Calculated properties

[WC] InCu2ScO4 (space group P-3m1, no. 164), (0001) biaxial strain, ε = -1%: calculated smallest direct gap = 1.109 eV